Simulation summary

MGGAC gives Ga4AlAs2Sb3 (Cm, no. 8) a calculated largest gap near E_F of 1.475 eV and a calculated energy gap between occupied and unoccupied states of 1.475 eV.
HISS gives the CsVCl6(110) surface (F-43m, no. 216) (10.6-Å-thick slab) an E_vac − E_VBM of 8.5 eV.
PBEsol gives La2PTe (R-3m) an average DOS within approximately ±0.4 eV of the Fermi level of 0.418 states/eV per atom.
HISS gives sulfur-site antimony (site 1 of 2) in a sheet of ZrS2Br2 (Sb doping level: 25%) (remark: doubtful) an E_vac − E_VBM of 6.2 eV.